{"compound": "In₂Sr₃Ge", "space_group": "Cmcm, #63", "method": "r²SCAN", "mean Bader atomic volume of strontium [Å^3]": 23.1, "mean Bader atomic volume of indium [Å^3]": 45.6, "mean Bader atomic volume of germanium [Å^3]": 41.8}
{"compound": "Ti₃RhBa₄O₁₂", "space_group": "P3m1, #156", "method": "r²SCAN", "mean Bader atomic volume of barium [Å^3]": 21.3, "mean Bader atomic volume of rhodium [Å^3]": 10.6, "mean Bader atomic volume of titanium [Å^3]": 6.9, "mean Bader atomic volume of oxygen [Å^3]": 12.4}
{"compound": "C₁₄H₁₇NO₂", "space_group": "P2₁, #4", "method": "r2SCAN+rVV10", "mean Bader atomic volume of carbon [Å^3]": 8.9, "mean Bader atomic volume of hydrogen [Å^3]": 6.3, "mean Bader atomic volume of oxygen [Å^3]": 16.5, "mean Bader atomic volume of nitrogen [Å^3]": 11.0}
{"compound": "FeRb₂Br₄", "space_group": "P1̄, #2", "method": "r2SCAN+U+rVV10", "mean Bader atomic volume of rubidium [Å^3]": 28.9, "mean Bader atomic volume of iron [Å^3]": 14.2, "mean Bader atomic volume of bromine [Å^3]": 42.2}
{"compound": "InNi₃As", "space_group": "Pmmn, #59", "method": "r²SCAN", "mean Bader atomic volume of nickel [Å^3]": 11.6, "mean Bader atomic volume of indium [Å^3]": 18.3, "mean Bader atomic volume of arsenic [Å^3]": 15.4}
{"compound": "C9H8N2S", "space_group": "P43", "method": "r2SCAN+rVV10", "mean Bader atomic volume of carbon [Å^3]": 10.5, "mean Bader atomic volume of hydrogen [Å^3]": 5.5, "mean Bader atomic volume of nitrogen [Å^3]": 15.6, "mean Bader atomic volume of sulfur [Å^3]": 25.0}
{"compound": "AgMgCa", "space_group": "Cmcm, #63", "method": "r²SCAN", "mean Bader atomic volume of calcium [Å^3]": 16.4, "mean Bader atomic volume of magnesium [Å^3]": 13.6, "mean Bader atomic volume of silver [Å^3]": 44.8}
{"compound": "Mg₃Tb", "space_group": "Fm3̄m, #225", "method": "r²SCAN", "mean Bader atomic volume of terbium [Å^3]": 27.8, "mean Bader atomic volume of magnesium [Å^3]": 23.2}
{"compound": "Co₅Ti", "space_group": "Cmmm, #65", "method": "r²SCAN", "mean Bader atomic volume of titanium [Å^3]": 9.1, "mean Bader atomic volume of cobalt [Å^3]": 11.9}
{"compound": "Sn₄Ni₄Sr₃", "space_group": "I4̄3m, #217", "method": "r²SCAN", "mean Bader atomic volume of strontium [Å^3]": 19.7, "mean Bader atomic volume of nickel [Å^3]": 16.2, "mean Bader atomic volume of tin [Å^3]": 30.6}
{"compound": "Au₈Ir", "space_group": "I4/mmm, #139", "method": "r²SCAN", "mean Bader atomic volume of iridium [Å^3]": 17.1, "mean Bader atomic volume of gold [Å^3]": 17.1}
{"compound": "NiSi₃P₃", "space_group": "P2₁, #4", "method": "r²SCAN", "mean Bader atomic volume of nickel [Å^3]": 12.6, "mean Bader atomic volume of silicon [Å^3]": 11.1, "mean Bader atomic volume of phosphorus [Å^3]": 21.8}
{"compound": "Ag₂YCa", "space_group": "P4/mmm, #123", "method": "r²SCAN", "mean Bader atomic volume of calcium [Å^3]": 14.5, "mean Bader atomic volume of yttrium [Å^3]": 17.8, "mean Bader atomic volume of silver [Å^3]": 32.1}
{"compound": "In₁₂Pt₇Ba₂", "space_group": "P6̄, #174", "method": "r²SCAN", "mean Bader atomic volume of barium [Å^3]": 25.8, "mean Bader atomic volume of platinum [Å^3]": 26.1, "mean Bader atomic volume of indium [Å^3]": 19.3}
{"compound": "La2Ti3O9", "space_group": "C2/m", "method": "r²SCAN", "mean Bader atomic volume of lanthanum [Å^3]": 17.1, "mean Bader atomic volume of titanium [Å^3]": 6.8, "mean Bader atomic volume of oxygen [Å^3]": 13.1}
{"compound": "CoFe2V3(PO4)6", "space_group": "P1", "method": "r2SCAN+U", "mean Bader atomic volume of cobalt [Å^3]": 8.7, "mean Bader atomic volume of iron [Å^3]": 10.9, "mean Bader atomic volume of vanadium [Å^3]": 6.9, "mean Bader atomic volume of phosphorus [Å^3]": 2.8, "mean Bader atomic volume of oxygen [Å^3]": 14.9}
{"compound": "CaLa2YS4", "space_group": "P2/m", "method": "r²SCAN", "mean Bader atomic volume of calcium [Å^3]": 13.1, "mean Bader atomic volume of lanthanum [Å^3]": 22.9, "mean Bader atomic volume of yttrium [Å^3]": 15.5, "mean Bader atomic volume of sulfur [Å^3]": 28.8}
{"compound": "TlMo3Te3", "space_group": "P63/m", "method": "r2SCAN+rVV10", "mean Bader atomic volume of thallium [Å^3]": 29.7, "mean Bader atomic volume of molybdenum [Å^3]": 15.3, "mean Bader atomic volume of tellurium [Å^3]": 35.0}
{"compound": "HgTl₄Br₆", "space_group": "P4/mnc, #128", "method": "r2SCAN+rVV10", "mean Bader atomic volume of thallium [Å^3]": 29.3, "mean Bader atomic volume of mercury [Å^3]": 21.5, "mean Bader atomic volume of bromine [Å^3]": 33.7}
{"compound": "Ca₄OCl₆", "space_group": "P6₃mc, #186", "method": "r²SCAN", "mean Bader atomic volume of calcium [Å^3]": 13.1, "mean Bader atomic volume of oxygen [Å^3]": 15.5, "mean Bader atomic volume of chlorine [Å^3]": 29.1}
{"compound": "Sm3Si2O6Cl5", "space_group": "C2/m", "method": "r²SCAN", "mean Bader atomic volume of samarium [Å^3]": 16.5, "mean Bader atomic volume of silicon [Å^3]": 2.7, "mean Bader atomic volume of oxygen [Å^3]": 16.4, "mean Bader atomic volume of chlorine [Å^3]": 33.1}
{"compound": "AlCuCOCl₄", "space_group": "P1̄, #2", "method": "r2SCAN+rVV10", "mean Bader atomic volume of copper [Å^3]": 14.3, "mean Bader atomic volume of aluminum [Å^3]": 4.6, "mean Bader atomic volume of carbon [Å^3]": 11.9, "mean Bader atomic volume of oxygen [Å^3]": 18.8, "mean Bader atomic volume of chlorine [Å^3]": 32.5}
{"compound": "Ta2NbO6", "space_group": "P42/mnm", "method": "r²SCAN", "mean Bader atomic volume of tantalum [Å^3]": 9.5, "mean Bader atomic volume of niobium [Å^3]": 11.7, "mean Bader atomic volume of oxygen [Å^3]": 12.7}
{"compound": "NiGeSe", "space_group": "P2₁/c, #14", "method": "r²SCAN", "mean Bader atomic volume of nickel [Å^3]": 12.3, "mean Bader atomic volume of germanium [Å^3]": 16.5, "mean Bader atomic volume of selenium [Å^3]": 21.3}
{"compound": "TbTlSe₂", "space_group": "R3̄m, #166", "method": "r2SCAN+rVV10", "mean Bader atomic volume of thallium [Å^3]": 30.4, "mean Bader atomic volume of terbium [Å^3]": 17.0, "mean Bader atomic volume of selenium [Å^3]": 33.6}
{"compound": "Ta₄Ti₂Si₃C₃", "space_group": "C2/c, #15", "method": "r²SCAN", "mean Bader atomic volume of titanium [Å^3]": 8.9, "mean Bader atomic volume of tantalum [Å^3]": 12.9, "mean Bader atomic volume of silicon [Å^3]": 18.6, "mean Bader atomic volume of carbon [Å^3]": 11.6}
{"compound": "GaSc₃", "space_group": "Immm, #71", "method": "r²SCAN", "mean Bader atomic volume of scandium [Å^3]": 15.8, "mean Bader atomic volume of gallium [Å^3]": 32.9}
{"compound": "Bi₂PtTi₆", "space_group": "P6̄2m, #189", "method": "r²SCAN", "mean Bader atomic volume of titanium [Å^3]": 13.2, "mean Bader atomic volume of platinum [Å^3]": 28.6, "mean Bader atomic volume of bismuth [Å^3]": 31.8}
{"compound": "Sc3Pd4In2", "space_group": "P-3m1", "method": "r²SCAN", "mean Bader atomic volume of scandium [Å^3]": 11.3, "mean Bader atomic volume of palladium [Å^3]": 22.0, "mean Bader atomic volume of indium [Å^3]": 20.0}
{"compound": "GaNi₂Ta₂", "space_group": "Cmmm, #65", "method": "r²SCAN", "mean Bader atomic volume of tantalum [Å^3]": 14.7, "mean Bader atomic volume of nickel [Å^3]": 12.9, "mean Bader atomic volume of gallium [Å^3]": 15.2}
{"compound": "C7H11LaN10O6", "space_group": "I212121", "method": "r2SCAN+rVV10", "mean Bader atomic volume of lanthanum [Å^3]": 17.9, "mean Bader atomic volume of carbon [Å^3]": 8.1, "mean Bader atomic volume of oxygen [Å^3]": 17.2, "mean Bader atomic volume of nitrogen [Å^3]": 13.6, "mean Bader atomic volume of hydrogen [Å^3]": 3.0}
{"compound": "orthorhombic diiron phosphide", "method": "r²SCAN", "mean Bader atomic volume of iron [Å^3]": 9.9, "mean Bader atomic volume of phosphorus [Å^3]": 13.5}